Simulation summary

Formula; Symmetry; Case; Theory; Remark; Result
orthorhombic InGa4Te7; Pmn21; neutral vacancy on the Te sublattice (site 3 of 4), 24 atoms/cell; r²SCAN; doubtful; total magnetic moment per cell 2 μ_B
orthorhombic Cs2Pt2NiSe4; Fmmm; neutral vacancy on the Ni sublattice, 36 atoms/cell; r²SCAN; -; "total magnetic moment per cell 2 μ_B; maximum local spin moment 0.235 μ_B"
trigonal In6PAs4Sb; P3m1; neutral vacancy on the In sublattice (site 5 of 6), 36 atoms/cell; r²SCAN+D3(BJ)-ATM; doubtful; "total magnetic moment per cell 0.998 μ_B; maximum local spin moment 0.161 μ_B"
scheelite ZrGeO4; -; Bi substituting for Zr, with 25% bismuth; r²SCAN; doubtful: the cells may be in different spin or electronic states, so their differences needn't come from the stated change; total magnetic moment per cell 0.954 μ_B
SnAu2F8; -; Hg substituting for Au in a sheet, 1 of 6 replaced; r²SCAN+rVV10; -; "total magnetic moment per cell 1 μ_B; maximum local spin moment 0.362 μ_B"
Zn2In2S5; R3m; Ag substituting for Zn (site 1 of 2), 1 in 8; r²SCAN; doubtful: the moment doesn't fit the electron count, so bands are partly filled on this k-mesh; "total magnetic moment per cell 0.538 μ_B; maximum local spin moment 0.157 μ_B"
orthorhombic AgC2N3; Pnma; Te substituting for Ag, 1 of 8 replaced; DSH; doubtful; total magnetic moment per cell 1 μ_B
InN; -; Mn substituting for In, with 12.5% manganese; LDA; -; "total magnetic moment per cell 3.909 μ_B; maximum local spin moment 3.369 μ_B"
trigonal W3Se2Te4; P3m1; N substituting for Se (site 2 of 2), 1 of 8 replaced; r²SCAN+rVV10; doubtful: the moment doesn't fit the electron count, so bands are partly filled on this k-mesh; "total magnetic moment per cell 0.717 μ_B; maximum local spin moment 0.101 μ_B"
tetragonal Ba2RuN2; I4/mmm; neutral Ru self-interstitial, 25 atoms/cell; rev-vdW-DF2; doubtful: the moment doesn't fit the electron count, so bands are partly filled on this k-mesh; "total magnetic moment per cell 2.642 μ_B; maximum local spin moment 0.623 μ_B"
rhombohedral Ga2Al5Sb7; R3m; Pb substituting for Al (site 3 of 5), with 6.67% lead; N12; doubtful; "total magnetic moment per cell 0.320 μ_B; maximum local spin moment 0.030 μ_B"
FeCo6Ge; P-6m2; Ni substituting for Co (site 1 of 2), 1 in 18; r²SCAN; -; "total magnetic moment per cell 37.49 μ_B; maximum local spin moment 2.986 μ_B"
trigonal Sn4S3Se5; P3m1; P substituting for Se (site 2 of 5), 1 of 15 replaced; DSH; -; "total magnetic moment per cell 1 μ_B; maximum local spin moment 0.296 μ_B"
TlO3Cl; R3m; neutral Tl vacancy, 35-atom cell; r²SCAN; doubtful; "total magnetic moment per cell 0.387 μ_B; maximum local spin moment 0.020 μ_B"
monoclinic HfTi2O6; Cm; neutral vacancy on the Ti sublattice (site 2 of 2), 36 atoms/cell; GGA-PBEsol; doubtful: the moment doesn't fit the electron count, so bands are partly filled on this k-mesh; "total magnetic moment per cell 3.795 μ_B; maximum local spin moment 0.537 μ_B"
MAX-phase V2GaC; -; Fe substituting for vanadium, 1 of 16 replaced; GGA-PBEsol; doubtful; total magnetic moment per cell 1.175 μ_B
orthorhombic LiSc2NbN4; Fmm2; neutral vacancy on the N sublattice (next to 2 Li, 2 Nb and 2 Sc), 32 atoms/cell; TASK; doubtful: the moment doesn't fit the electron count, so bands are partly filled on this k-mesh; "total magnetic moment per cell 1.18 μ_B; maximum local spin moment 0.078 μ_B"
scheelite-type BaMoO4; I41/a; Ga substituting for Mo, with 12.5% gallium; r²SCAN+rVV10; -; "total magnetic moment per cell 3 μ_B; maximum local spin moment 0.640 μ_B"
cubic BaFeO3; Pm-3m; Co substituting for Fe, with 12.5% cobalt; HSE; -; "total magnetic moment per cell 27 μ_B; maximum local spin moment 3.767 μ_B"
hexagonal SiO2; P6322; Cr substituting for Si, 1 of 12 replaced; GGA-PBEsol; -; "total magnetic moment per cell 2 μ_B; maximum local spin moment 1.519 μ_B"
cubic Ba2ZnWO6; Fm-3m; Ta substituting for W, 1 of 4 replaced; GGA-PBEsol; doubtful; total magnetic moment per cell 0.998 μ_B
orthorhombic AlB4N5; Imm2; C substituting for N (next to 3 B), 1 of 25 replaced; GGA-PBEsol; -; "total magnetic moment per cell 1 μ_B; maximum local spin moment 0.266 μ_B"
orthorhombic CuC2N3; Cmcm; Se substituting for N (next to 1 C), 1 of 24 replaced; MS0; -; "total magnetic moment per cell 1 μ_B; maximum local spin moment 0.320 μ_B"
delafossite AgInO2; R-3m; Se substituting for Ag, 1 in 16; GGA-PBEsol; doubtful: the moment doesn't fit the electron count, so bands are partly filled on this k-mesh; "total magnetic moment per cell 1.158 μ_B; maximum local spin moment 0.258 μ_B"